## thermal ALD of Mo on Mo(321) from Mo(CH2CHCH2)Cp(CO)2, then H2O, doses: 10 Pa for 2 s then 100 Pa for 10 s, with 5 s purges
a mean-field microkinetic model on rev-vdW-DF2 (worse than guessing on published processes) results
remark: this model missed its lab check; every site acts as a step edge in the model; the precursor already loosens a ligand as it lands; the model has no sink for the precursor's carbon, so any that stays limits growth; saturation is unsure, as dense layers rebuild the surface; self-limited growth
net Mo GPC at 400 °C: 1.9 atoms/nm²